Simulation summary

- beta-silver metavanadate [#8]: derived from r²SCAN and from the RPA on the volume (on r²SCAN's orbitals) RPA contraction -1.3 %
- Ca2GaSbN4 [Pmn21]: derived from r²SCAN and from the RPA on the volume (on r²SCAN's orbitals) RPA contraction -0.4 %
- Sn2AgTe3 [#164]: derived from r²SCAN and from the RPA on the volume (on r²SCAN's orbitals) RPA contraction 2.7 %
- NbFeSb [F-43m]: derived from r²SCAN and from the RPA on the volume (on r²SCAN's orbitals) RPA contraction -0.7 %
- ThBaSb2 [#166]: derived from r²SCAN and from the RPA on the volume (on r²SCAN's orbitals) RPA contraction 3.2 %
- RbAg3Te2 [C2/m]: derived from r²SCAN and from the RPA on the volume (on r²SCAN's orbitals) RPA contraction 3.4 %
- Sc4P3Te [#194]: derived from r²SCAN and from the RPA on the volume (on r²SCAN's orbitals) RPA contraction 1.0 %
- PtTe5 [P2/m]: derived from r²SCAN and from the RPA on the volume (on r²SCAN's orbitals) RPA contraction 2.7 %
- LaAg2Al3 [P6/mmm]: derived from r²SCAN and from the RPA on the volume (on r²SCAN's orbitals) RPA contraction 0.6 %
- Ca2TeO5 [#15]: derived from r²SCAN and from the RPA on the volume (on r²SCAN's orbitals) RPA contraction 0.1 %
- Cu3Ag3P2S8 [#1]: derived from r²SCAN and from the RPA on the volume (on r²SCAN's orbitals) RPA contraction -0.4 %
- Zn2TeS [#122]: derived from r²SCAN and from the RPA on the volume (on r²SCAN's orbitals) RPA contraction -0.2 %
- chalcopyrite silver aluminium telluride: derived from r²SCAN and from the RPA on the volume (on r²SCAN's orbitals) RPA contraction 0.7 %
- Hg2Ag7Mg3 [#12]: derived from r²SCAN and from the RPA on the volume (on r²SCAN's orbitals) RPA contraction 1.4 %
- rubidium hexafluoroantimonate (RbSbF6) [#148]: derived from r²SCAN and from the RPA on the volume (on r²SCAN's orbitals) RPA contraction 1.4 %